| formula | space group | system | theory | remark | result |
|---|---|---|---|---|---|
| BaThBr6 (barium thorium bromide) | Pmma | Ba-on-Th antisite | DD-RSH-CAM | further charges may be stable | transition level above valence band (-1/-2) 1.10 eV; transition level below conduction band (-1/-2) 3.97 eV |
| Cd4SeS3 | Pmn21 | Se-on-Cd antisite, at (0.24, 0.66, 0.98) on the 4b Wyckoff position | DD-RSH-CAM | - | transition level above valence band (+2/+1) 0.58 eV; transition level below conduction band (+2/+1) 2.03 eV; transition level above valence band (+1/0) 0.97 eV; transition level below conduction band (+1/0) 1.64 eV; transition level above valence band (0/-1) 2.30 eV; transition level below conduction band (0/-1) 0.31 eV |